First-principles data

compound & space group & system & theory & remark & result \\
\hline
4H-silicon carbide & - & C–vacancy complex (C(Si)–V(Si)), 4H polytype, charge -1, spin 3/2, on the hexagonal site of Si and the quasi-cubic site of Si, about Cs symmetry, nucleus: C with 4 C at 1.57 to 1.69 Å, part of the defect, 1.57 Å from the atom with the most spin & DD-PBE0 on HSE06 geometries & - & A_iso(¹³C) -8.89 MHz; ¹³C anisotropic hyperfine parameter b (A∥ = a + 2b) 0.35 MHz; spin density integrated over the atom's Voronoi cell -0.008 electrons \\
aluminum nitride (AlN) & P6_3mc, no. 186 & I2 stacking fault on (0001), 2% biaxial tensile strain in the plane & LDA on r2SCAN geometries & not checked against measurements & planar fault energy 274 mJ/m² \\
system of two uncharged Be atoms in free space & - & energies in the center-of-mass system, collision at zero impact parameter, lowest state found & scalar-relativistic PBE0 & not checked against measurements & r_min(E = 1 eV) 1.652 angstrom; r_min(E = 3 eV) 1.417 angstrom; r_min(E = 10 eV) 1.054 angstrom; r_min(E = 30 eV) 0.691 angstrom; r_min(E = 100 eV) 0.4293 angstrom; r_min(E = 300 eV) 0.2625 angstrom \\
CH2CCHCCH adsorbed on Mo(111) & - & - & rev-vdW-DF2 & this method missed its lab check & adsorption energy (negative values indicate binding) -5.31 eV; formation energy referenced to gas-phase CH4 and H2 4.06 eV \\
wurtzite AlN containing 25 at.% scandium relative to total cations & - & (0001)-oriented film at -1% epitaxial strain, biaxial, one Al36Sc12N48 special quasirandom structure, uniform switching through the hexagonal layered (h-BN-type) phase & r2SCAN+rVV10 & - & volume per cation site (TS) 19.86 Å³; (c/a)_TS 1.416; calculated Eg (at the transition state) 2.0 eV \\
free pair of neutral hydrogen and xenon atoms & - & energies in the center-of-mass system, collision at zero impact parameter, lowest state found & scalar-relativistic LDA & not checked against measurements & r_min(E = 1000 eV) 0.2113 angstrom; r_min(E = 3000 eV) 0.1126 angstrom \\
clean (100) surface of TiN & - & C atom (in C5H9O2; bonded to 3 H and C; one of 3 alike) of reacted tBuCOOH (split into C5H9O2 (on Ti) and H (on Ti)), at a coverage of 0.86/nm² & r2SCAN ΔSCF on r2SCAN+rVV10 geometries & not checked against measurements; other products may be lower; the hole is probably overscreened in this small cell; a charge-transfer final state, so the main line may lie higher & core-level C 1s binding-energy shift (relative to C bonded to 3 H and C in gaseous tBuCOOH, after adding the adsorbate-free surface's work function) -1.92 eV; final-state (screening) part of the C 1s shift (relative to C bonded to 3 H and C in gaseous tBuCOOH, after adding the adsorbate-free surface's work function) -1.24 eV \\
amorphous HfO2 surface with an OH density of 6.7 nm⁻² & - & (2,4-dimethylpentadienyl)(ethylcyclopentadienyl)ruthenium adsorbed, 10 Pa gas pressure, 1.19 nm² cell & transition-state theory on optB88-vdW//r2SCAN+rVV10 & not checked against measurements; one patch of a glass that a learned potential made & log₁₀ of the equilibrium fractional surface coverage of the undissociated molecule at 250 °C, reactions excluded -0.8 \\